Ni3In4 (C2/m, monoclinic) by r²SCAN -> mean Bader atomic volume of nickel 14.5 Å³, mean Bader atomic volume of indium 20.4 Å³
CoRh2O4 (Fd-3m, cubic) by r2SCAN+U -> mean Bader atomic volume of cobalt 11.7 Å³, mean Bader atomic volume of rhodium 11.5 Å³, mean Bader atomic volume of oxygen 10.7 Å³